DFT results

Au1 Pt1 [P4/mmm] by DFT-r2SCAN (remark: doubtful: it includes the strain energy of another functional's geometry) -> ΔE$_{mix}$ vs. Fm-3m Pt and Fm-3m Au 78.83 meV/atom
Au1 Pt3 [Pm-3m] by DFT (LDA) (remark: doubtful: it includes the strain energy of another functional's geometry) -> ΔE$_{mix}$ vs. Fm-3m Pt and Fm-3m Au 71.27 meV/atom